Computed values

When Sr6GaAl in I4/mmm is calculated with r2SCAN, the DOS at the Fermi level is 0.38 per eV per atom and the unenhanced Sommerfeld coefficient γ is 7.20 mJ/(mol K²). When Sr5LaN4 in C2/m is calculated with r2SCAN, the DOS at the Fermi level is 0.12 per eV per atom and the unenhanced Sommerfeld coefficient γ is 2.8 mJ/(mol K²). We ran r²SCAN+rVV10 on Ba6IrN in C2/m and found that its DOS at the Fermi level is 0.56 per eV per atom and its unenhanced Sommerfeld coefficient γ is 10.64 mJ/(mol K²). We ran r²SCAN+rVV10 on Ba4RhO in P2/m and found that its DOS at the Fermi level is 0.42 per eV per atom and its unenhanced Sommerfeld coefficient γ is 6.00 mJ/(mol K²). When Ba6PtS in R-3 is calculated with r2SCAN, the DOS at the Fermi level is 0.39 per eV per atom and the unenhanced Sommerfeld coefficient γ is 7.36 mJ/(mol K²). When Ca6Ga2Ge in Immm is calculated with r2SCAN, the DOS at the Fermi level is 0.39 per eV per atom and the unenhanced Sommerfeld coefficient γ is 8.28 mJ/(mol K²). We ran r2SCAN on CaHfZn in P4/nmm and found that its DOS at the Fermi level is 0.68 per eV per atom and its unenhanced Sommerfeld coefficient γ is 4.83 mJ/(mol K²). When Ca4Ag in I-42d is calculated with r2SCAN, the DOS at the Fermi level is 0.78 per eV per atom and the unenhanced Sommerfeld coefficient γ is 9.20 mJ/(mol K²). When Ba6Rh2P in C2/m is calculated with r²SCAN+rVV10, the DOS at the Fermi level is 0.47 per eV per atom and the unenhanced Sommerfeld coefficient γ is 10.08 mJ/(mol K²). When Sr4MgAg in P2_1/m is calculated with r2SCAN, the DOS at the Fermi level is 0.82 per eV per atom and the unenhanced Sommerfeld coefficient γ is 11.58 mJ/(mol K²). When Sr5Ag in P4/mmm is calculated with r2SCAN, the DOS at the Fermi level is 0.35 per eV per atom and the unenhanced Sommerfeld coefficient γ is 5.04 mJ/(mol K²). We ran r2SCAN on FeRh5Ga4 in P4/mmm and found that its DOS at the Fermi level is 0.31 per eV per atom and its unenhanced Sommerfeld coefficient γ is 7.4 mJ/(mol K²).